DFT results

a-SiO2 with an OH site density of 4.1 sites/nm², (cyclopentadienyl)tris(dimethylamido)hafnium adsorbed on a full inhibitor layer of HCOOH (bound by HCOOH + OH* → CHO2* + H2O; 4.1 per nm²), less one molecule per cell,, supercell area of 1.45 nm²
functional: transition-state theory on r2SCAN+rVV10
remark: not checked against measurements; one patch of a glass that a learned potential made; the slab has a lower form; with estimated vibrations
Arrhenius Ea for molecular desorption at 250 °C: 0.95 eV
log10 A (s⁻¹), molecular desorption, 250 °C: 19.1
common logarithm of k_des in s⁻¹ for the molecularly adsorbed species leaving intact at 150 °C: 7.8
common logarithm of k_des in s⁻¹ for the molecularly adsorbed species leaving intact at 250 °C: 10.0
common logarithm of k_des in s⁻¹ for the molecularly adsorbed species leaving intact at 350 °C: 11.4